Simulation summary

With LDA, we obtain for antimony at the aluminum position (Sb_Al) (site 1 of 3) in h-TiAl2 (1 in 24) a density of states within about 0.4 eV of the Fermi energy of 0.485 states/eV per atom.
With PBEsol, we obtain for Ag substituting for Zn in Ca3Mg7Zn2 [R-3m] (1 in 8) a density of states within about 0.4 eV of the Fermi energy of 0.600 states/eV per atom.
With AM05, we obtain for germanium at the silicon position (Ge_Si) in monoclinic Pt2ZnSi2 [#12] (25% Ge) a density of states within about 0.4 eV of the Fermi energy of 0.276 states/eV per atom.
Calculations on MnAl5 [P21/m] with MS-PBEl yield a density of states within about 0.4 eV of the Fermi energy of 0.482 states/eV per atom.
Calculations on the neutral rhodium vacancy (V_Rh) (site 1 of 3) in orthorhombic Ba2Rh5Ge4 [#69] (33-atom cell) with AM05 yield a density of states within about 0.4 eV of the Fermi energy of 0.436 states/eV per atom.
With HSE06, we obtain for Pd substituting for Ni (site 2 of 2) in Ni6InSn [P-6m2] (1 in 18) a density of states within about 0.4 eV of the Fermi energy of 0.529 states/eV per atom.
With r2SCAN+D3(BJ), we obtain for bromine at the selenium position (Br_Se) (3-fold site) in monoclinic Sb8Se3 [#12] (1 in 9) a density of states within about 0.4 eV of the Fermi energy of 0.238 states/eV per atom.
With SCAN, we obtain for selenium at the boron position (Se_B) in alpha-molybdenum diboride (12.5% Se) a density of states within about 0.4 eV of the Fermi energy of 0.272 states/eV per atom.
With r2SCAN+D3(BJ)-ATM, we obtain for Ga substituting for B (4-fold site) in VB3 [C2/m] (1 in 18) a density of states within about 0.4 eV of the Fermi energy of 0.192 states/eV per atom.
Calculations on HfZrIr4Zn2 [I-4m2] with PBEsol yield a density of states within about 0.4 eV of the Fermi energy of 0.330 states/eV per atom.
Calculations on manganese at the iridium position (Mn_Ir) in NiAs-type IrSn (16.7% Mn) with PBEsol+SOC yield a density of states within about 0.4 eV of the Fermi energy of 0.560 states/eV per atom, a cell spin magnetic moment of 3.555 μ_B, a maximum local spin moment of 3.443 μ_B and a magnitude of the largest atomic orbital magnetic moment of 0.029 μ_B.
Calculations on an ultrathin sheet of Nb3Se2 with HSEsol (remark: doubtful) yield a density of states within about 0.4 eV of the Fermi energy of 0.321 states/eV per atom.
Calculations on barium at the strontium position (Ba_Sr) (3-fold site) in hexagonal Sr5Bi3 [#193] (1 in 20) with r2SCAN yield a density of states within about 0.4 eV of the Fermi energy of 0.272 states/eV per atom.
Calculations on the neutral molybdenum vacancy (V_Mo) in tetragonal Sc2MoGa5 [#107] (32-atom cell) with HSEsol yield a density of states within about 0.4 eV of the Fermi energy of 0.325 states/eV per atom.
Calculations on As substituting for Sn in La5Sn2O12 [C2/m] (1 in 4) with HSE06 yield a density of states within about 0.4 eV of the Fermi energy of 0.627 states/eV per atom.
With r2SCAN, we obtain for tetragonal LaYBi [#129] a density of states within about 0.4 eV of the Fermi energy of 0.884 states/eV per atom.
Calculations on a neutral antimony antisite on the strontium site (Sb_Sr) in cubic Sr4Sb3 [#220] (28-atom cell) with PBEsol+D3(BJ) yield a density of states within about 0.4 eV of the Fermi energy of 0.607 states/eV per atom.
With HISS, we obtain for silver at the iridium position (Ag_Ir) in cubic Ti6IrPd [#200] (1 in 4) a density of states within about 0.4 eV of the Fermi energy of 0.719 states/eV per atom.
Calculations on the neutral silicon vacancy (V_Si) (next to 2 Ir and 6 Ru) in orthorhombic Ru7IrSi8 [#69] (32-atom cell) with HSE06 (remark: doubtful) yield a density of states within about 0.4 eV of the Fermi energy of 0.138 states/eV per atom.
With PBEsol, we obtain for aluminum at the germanium position (Al_Ge) in hexagonal Cr4InGeC2 [#187] (1 in 4) a density of states within about 0.4 eV of the Fermi energy of 0.906 states/eV per atom, a spin polarization near the Fermi level of 2.44 % and a maximum local spin moment of 0.658 μ_B.
With r2SCAN, we obtain for a neutral Al vacancy (site 2 of 2) in VCu5Al2 [Pmmm] (32-atom cell) a density of states within about 0.4 eV of the Fermi energy of 0.351 states/eV per atom, a cell spin magnetic moment of 0.000 μ_B and a maximum local spin moment of 1.996 μ_B.
Calculations on TiW7 [Im-3m] with optB88-vdW yield a density of states within about 0.4 eV of the Fermi energy of 0.451 states/eV per atom.
Calculations on the neutral germanium vacancy (V_Ge) (site 1 of 3) in monoclinic Ge5Te6 [#12] (33-atom cell) with HISS yield a density of states within about 0.4 eV of the Fermi energy of 0.452 states/eV per atom.
With r2SCAN+SOC, we obtain for trigonal Ta2WAlC2 [#156] a density of states within about 0.4 eV of the Fermi energy of 0.394 states/eV per atom.